Compound & Case & Theory & Remark & log10 of the hop rate (s⁻¹) for the lowest-barrier jump of metal-bound H to form a hydroxyl, charge state +1, 100 °C & log10 of the hop rate (s⁻¹) for the lowest-barrier jump of metal-bound H to form a hydroxyl, charge state +1, 250 °C & log10 of the hop rate (s⁻¹) for the lowest-barrier jump of metal-bound H to form a hydroxyl, charge state +1, 400 °C \\
\hline
an O vacancy holding one H in amorphous InGaZnO4 of low density (5.24 g/cm³) & mean over sites & HSE06 + transition-state theory with r2SCAN prefactors & a learned potential made the glass; not checked against measurements & -3.6 & 1.2 & 4.0 \\